Calculated properties

HSE06 run on beta-silicon nitride, hafnium-on-silicon substitution, spin state with total moment 0 μB for defect charge 0 and 1 μB for defect charge -1 (remark: such values missed their lab check) finished: relaxation energy (charge 0, from the geometry of charge -1) = 1.09 eV, Huang Rhys factor (charge 0, from the geometry of charge -1) = 26, effective phonon energy (charge 0, along the 0/-1 configuration coordinate) = 36 meV, relaxation energy (charge -1, from the geometry of charge 0) = 0.84 eV, Huang Rhys factor (charge -1, from the geometry of charge 0) = 21, effective phonon energy (charge -1, along the 0/-1 configuration coordinate) = 33 meV
HSE06 on r2SCAN geometries run on cubic SiC (silicon carbide) (F-43m, cubic), anti-phase boundary on the (110) plane, one fault every 30 Å, translated parallel to the plane from the ideal position, stretched 3% perpendicular to it at constant stress, mechanical work included (remark: not checked against measurements; a shift away from the gap comes only from the repetition; not converged with the faults' spacing) finished: calculated band gap narrowing = 0.615 eV, valence band edge relative to the perfect crystal's = 0.654 eV, conduction band edge relative to the perfect crystal's = 0.039 eV
HSE06 on r2SCAN+rVV10 geometries run on planar-constrained hexagonal h-GaN with 41.7% of the cations replaced by Lu, 0 GPa, Ga28Lu20N48 quasirandom supercell, single configuration (remark: not checked against measurements) finished: highest filled level relative to the wurtzite phase's (aligned at the anions) = 0.88 eV, lowest empty level relative to the wurtzite phase's (aligned at the anions) = -0.05 eV
HSE06 ΔSCF run on HfO2/SiO2 (La-doped) on Si(001), O atom (bonded to 2 Si at 1.65 to 1.66 Å with an angle of 134°; 3.3 Å from the defect's centre; 1.3 Å into the amorphous SiO2 from the Si/SiO2 interface at the channel's upper face) at a Si dangling bond (backed by three Si) (charge +1; 1.0 Å into the Si from the Si/SiO2 interface at the channel's upper face) in a stack (remark: atoms' shifts narrowly missed their lab check; one small model of the interface) finished: core-level O 1s binding-energy shift (relative to the same atom without the defect) = 0.20 eV
optB88-vdW//rev-vdW-DF2 run on the reaction CH2CHCH(CH2)O* + O* → CH2CH(O)CHCH* + OH* on Mo(110) (remark: not checked against measurements) finished: reaction energy (each species adsorbed separately) = 0.55 eV
PBEsol run on substitutional Cl on W sites at the (103)[010] symmetric tilt grain boundary of C11b-WSi2, 1.00 nm² per solute atom (remark: not checked against measurements; a lower, rearranged form isn't counted) finished: Rice-Wang change in the work of separation per solute atom (negative if embrittling) (solute at its most stable site on either fracture surface) = -5.44 eV
HSE06-D3(BJ)//r2SCAN+rVV10 run on amorphous TiO2 film surface with an areal OH density of 4.1/nm², reaction O-[C6H11]* + Ru(EtCp)2 → O-Ru(EtCp)* + [C6H11]EtCp (Ru(EtCp)2 = bis(ethylcyclopentadienyl)ruthenium) at a full inhibitor layer of 3-hexyne (bound by hexyne + H* → C6H11*; 2.7 per nm²), less one molecule per cell,, surface cell area 1.46 nm² (remark: not checked against measurements; one patch of a glass that a learned potential made) finished: reaction energy (from the separated reactants to the adsorbed products) = 0.57 eV, reaction energy (from the separated reactants to the separated products) = 1.96 eV
transition-state theory on PBE0-D3(BJ) run on the gas-phase reaction SiMe3(StBu) → SiMe3(SH) + Me2C=CH2 (remark: not checked against measurements) finished: log10 of the high-pressure rate constant in s⁻¹ (200 °C) = -9.9, log10 of the high-pressure rate constant in s⁻¹ (300 °C) = -5.7, log10 of the high-pressure rate constant in s⁻¹ (400 °C) = -2.8
LDA run on antiparallel bilayer SnS2 with AbC AcB stacking, P_⊥ = 8 GPa, sites bottom → top, anions uppercase (remark: not checked against measurements) finished: valence band maximum relative to the vacuum above = -6.361 eV, conduction band minimum relative to the vacuum above = -5.413 eV
PBE0-D3(BJ) run on gaseous HfCl3(acac), acac: acetylacetonato finished: dipole moment = 7.97 D, HOMO energy = -8.03 eV, calculated HOMO-LUMO gap = 5.37 eV, zero-point energy = 305.8 kJ/mol, standard entropy at 298 K = 516 J/(mol K), harmonic wavenumber of the strongest infrared band = 1647 cm-1
transition-state theory on r2SCAN+rVV10 run on amorphous SiO2 film surface with an areal OH density of 4.1/nm², pyridine adsorbed, surface cell area 1.45 nm² (remark: not checked against measurements; one patch of a glass that a learned potential made; the slab has a lower form) finished: Arrhenius activation energy of molecular desorption (250 °C) = 1.09 eV, log10 of the prefactor of molecular desorption in s⁻¹ (250 °C) = 16.7, log10 of the rate constant of molecular desorption in s⁻¹ (150 °C) = 3.8, log10 of the rate constant of molecular desorption in s⁻¹ (250 °C) = 6.3, log10 of the rate constant of molecular desorption in s⁻¹ (350 °C) = 7.9, log10 of the rate constant of molecular desorption in s⁻¹ (450 °C) = 9.1
PBEsol + transition-state theory with r2SCAN vibrations run on trigonal Pd2Al3 (P-3m1, trigonal), Al–vacancy pair on the Pd sublattice (remark: the same calculation in r2SCAN missed its lab check on diffusion in compounds; a lower path may exist) finished: log10 of the defect's own diffusion coefficient in cm²/s at 300 °C (in the basal plane) = -18.2
HSE06 run on zircon-type hafnium orthosilicate, oxygen-site vacancy, charge -3, spin 1/2, about Cs symmetry, nucleus: O with 1 Si at 1.77 Å and 2 Hf at 2.09 to 2.20 Å, 3.76 Å from the atom with the most spin (remark: the state is in doubt) finished: isotropic ¹⁷O hyperfine coupling a = 2.19 MHz, axial ¹⁷O hyperfine coupling b (A∥ = a + 2b) = -1.56 MHz, quadrupole coupling eQVzz/h of ¹⁷O = -2.97 MHz, field-gradient asymmetry η = 0.40, net spin on the atom (in its Voronoi cell) = 0.016 electrons, net p spin on the atom (in its PAW sphere) = 0.004 electrons
r2SCAN run on orthorhombic TiSi2 (titanium disilicide) (Cmcm, orthorhombic), fluorine trapped by the titanium vacancy, F adjacent to 1 Si, with Si of the host shifted off the regular lattice sites finished: shortest F-Si distance = 1.73 Å, distance of F from the nearest ideal Ti site (a vacated one) = 0.20 Å, distance of F from the nearest vacated Si site = 2.4 Å
r2SCAN run on amorphous InGaZnO4, O atom (bonded to 1 In, 1 Ga and 1 Zn; 2.77 Å from the defect) at an O vacancy holding one H (charge +1; as H on metal; the missing O was bonded to 1 In, 1 Ga and 1 Zn; nearest metals Ga at 2.0 Å, Zn at 2.0 Å, In at 2.5 Å, Zn at 3.2 Å and In at 3.4 Å) (remark: not checked against measurements; a learned potential made the glass; without the cell's charged background, about 0.2 eV higher per unit of positive charge; with the core hole its sign may differ) finished: initial-state O 1s binding-energy shift (relative to its element's mean in the defect-free film) = -0.51 eV, initial-state O 1s binding-energy shift (relative to the same atom without the defect) = -0.09 eV
r2SCAN run on hexagonal Ru (ruthenium metal) (P63/mmc, hexagonal), under [10-10] uniaxial compressive stress finished: Young's modulus (at small strain) = 511 GPa
ωB97M-V//PBE0-D3(BJ) run on gas-phase reaction SiHMe(OEt)2 + NH3 → SiMe(NH2)(OEt)2 + H2 finished: reaction enthalpy at 298 K = -62.6 kJ/mol, Gibbs energy of reaction at 298 K and 1 bar = -53 kJ/mol, Gibbs energy of reaction at 500 K and 1 bar = -48 kJ/mol, Gibbs energy of reaction at 700 K and 1 bar = -44 kJ/mol
HSE06 run on h-boron nitride, lanthanum-on-boron substitution (remark: the carriers may be the host's own; less sure for a partly filled d or f shell; the host's gap may be too narrow) finished: transition level above valence band (+1/0) = 0.77 eV, transition level below conduction band (+1/0) = 4.74 eV, transition level above valence band (0/-1) = 5.02 eV, transition level below conduction band (0/-1) = 0.49 eV
r2SCAN run on initially adsorbate-free TiN(100) slab with F added at an areal density of 5.6 nm⁻², recoil ejection of F from the surface, topmost F, bonded to 1 surface Ti atom, initial velocity along the outward normal, 0.71 nm² supercell, T = 0 K (remark: not checked against measurements) finished: frozen-atom removal energy (to take neutral F far away with every atom frozen) = 6.03 eV
r2SCAN run on cubic Ir (iridium) (Fm-3m, cubic), (3 1 0) surface, 15.8 Å slab, with a stepped cut in a cell of 7.19 × 7.19 Å at 115°, for the Ir atom 1.55 Å below the outermost atom finished: Bader charge = 0.01 e, shortest Ir-Ir distance = 2.584 Å
r2SCAN-D4//ωB97X-D3(BJ) run on gaseous RuEt⁻, triplet, anion of: ethylruthenium finished: electronic energy of the quintet relative to the triplet = 0.49 eV
r2SCAN on r2SCAN+rVV10 geometries run on hydroxylated hexagonal La2O3(0001), with 10.0 OH per nm², surface O atom (bonded to 2 H and 2 La; donating an H bond to O, donating an H bond to S; 0.1 Å above the adsorbate-free surface's top heavy atom) beside reacted EtSH (split into C2H5S (on La) and H (on O)), coverage 0.83 per nm² (remark: one of several forms of this termination; the surface is metastable, as it has a lower form; other products may be lower; a little less sure, as it converged slowly) finished: Bader charge of O (with the core hole, counting its charge) = -0.86 e
HSE06 ΔSCF on r2SCAN+rVV10 geometries run on hydroxylated monoclinic HfO2(-111), with 2.3 terminal OH and 2.3 bridging OH per nm², C atom (bonded to H and 2 C; one of 3 alike) of intact adsorbed pyridine, coverage 0.76 per nm² (remark: not checked against measurements) finished: core-level C 1s binding-energy shift (relative to C bonded to H and 2 C in gaseous pyridine, 1.39 and 1.39 Å from its heavy neighbours) = 0.11 eV
LC-ωPBE-D3(BJ)/SMD//B3LYP-D4 run on the aqueous oxidation of the Ge-H bond of GeH(SiH3)F-H (a cluster model of SiGe) by H2O2, 3 further explicit waters, etchant at 1 mol/L, a second alternative to the lowest path found, multistep oxidation (remark: this method missed its lab check; rough, as a constrained structure stands in for a saddle; a closed shell was kept, though an open one is lower; ωB97M-V's barriers for Ge and SiGe are far above those from measured etch rates) finished: Gibbs energy barrier at 25 °C (largest rise from the reactants or any minimum reached first) = 204.1 kJ/mol